With rVV10, we obtain for a sheet of InGa2Te3 (Cm) (2 layers) an energy of cleavage of 0.4 J/m^2.

With rVV10, we obtain for a sheet of PoBiBr (P3m1) (3 layers) an energy of cleavage of 0.6 J/m^2.

With r2SCAN+D3(BJ), we obtain for a 2D sheet of Hf4ZrSTe9 (Cm) (1L nanosheet) an energy of cleavage of 0.3 J/m^2.

With PET-MAD-S 1.6+D3(BJ) (machine-learned potential), we obtain for a sheet of InSiS3 (P-31m) (3 layers) an energy of cleavage of 0.3 J/m^2.

Calculations on a 2D sheet of HfZrTaS6 (P312) (2-layer) with rVV10 yield an energy of cleavage of 0.4 J/m^2.

Calculations on a sheet of Sb2SeTe2 (C2/m) (1 layer) with SevenNet-l3i5+D3(BJ) (machine-learned potential) yield an energy of cleavage of 0.4 J/m^2.

Calculations on a 2D sheet of W2Mo3S5Se5 (Cm) (2-layer) with r2SCAN+rVV10 yield an energy of cleavage of 0.4 J/m^2.

With HSE06+D3, we obtain for a 2D sheet of strontium dithionate (R3) (2-layer) an energy of cleavage of 0.1 J/m^2.

Calculations on a 2D sheet of Ta2AgF12 (P-1) (2-layer) with r2SCAN+D3(BJ) yield an energy of cleavage of 0.2 J/m^2.

With DFT (LDA), we obtain for a 2D sheet of La2PbI2 (R-3m) (2-layer) an energy of cleavage of 0.1 J/m^2.

With r2SCAN+D3(BJ), we obtain for a 2D sheet of SnZnSe2 (P6_3mc) (1L nanosheet) an energy of cleavage of 0.3 J/m^2.

Calculations on a 2D sheet of Re2SSe2Te (P-1) (2-layer) with rVV10 yield an energy of cleavage of 0.4 J/m^2.